Calculated properties

We ran r2SCAN on Sc4Cr2In3C3 [C2/c] and found that its calculated band gap is 0.00 eV. When Fr$_2$Na$_3$Br$_5$ [C2/m, monoclinic] is calculated with HSE06, the calculated band gap is 4.96 eV. We ran r2SCAN on NaBeVO4 [I-4] and found that its calculated band gap is 4.04 eV. When Ba2InAlO5 [P63/mmc] is calculated with HSE06, the calculated band gap is 3.43 eV. When EuPd$_2$Al$_3$ [P6/mmm, hexagonal] is calculated with r2SCAN, the calculated band gap is 0.00 eV. When TaNbMo [I4mm, tetragonal] is calculated with r2SCAN, the calculated band gap is 0.00 eV. When Ca$_4$In$_3$Si [Pmm2, orthorhombic] is calculated with r2SCAN, the calculated band gap is 0.00 eV. We ran r2SCAN on Ti$_3$Nb$_2$Ir [Cmmm, orthorhombic] and found that its calculated band gap is 0.00 eV.